Computed values

Compound, Symmetry, System, Method, Remark, Result
Sr2Pt2Al, Immm, on the lattice of Sr2Pt2Sn, r²SCAN, -, λe-ph 0.333; average distance an electron travels between collisions at room temperature 10.64 nm
ordered Cd0.25Hg0.75S0.25Te0.75, Amm2, "+1.6% biaxial strain in the (001) plane, other dimensions held", GGA-PBEsol, without LO-TO splitting, highest Γ-point phonon frequency 207 cm^-1